When V_O near the interface of amorphous Al$_2$O$_3$ deposited on monolayer WSe$_2$ (at a depth of 2.1 Å in amorphous Al$_2$O$_3$ from interface 2, 3-fold coordinated by Al) is calculated with TASK (remark: one site in one model; one charge is only metastable; not converged with the cell's size; a lower structure may be missing; the same calculation in HSE06 missed its lab check), the trap level E$_t$(+2/0) measured from E$_V$ of the WSe$_2$ monolayer is -0.07 eV.